Calculated properties

- scandium niobate (ScNbO₄) (#12): HSE06 volume 13.6 Å³ per atom
- Ga4SiGeSe2 (I-4): MACE-MPA-0 (machine-learned potential) volume 24.1 Å³ per atom
- ReW₂Ni₁₂ (#87): HSE06 volume 11.2 Å³ per atom
- TiAl₄ (#87): PBEsol volume 15.9 Å³ per atom